DFT results

P solute at the Σ9(221)[1-10] STGB in fcc Cu (most stable solute configuration, Γ = 1/0.77 atoms/nm²) was studied in r2SCAN, where its shortest P-Cu distance from the solute equals 2.30 Å, its Bader charge of the P solute equals -0.60 e and its Voronoi volume of the P solute equals 11.2 Å³.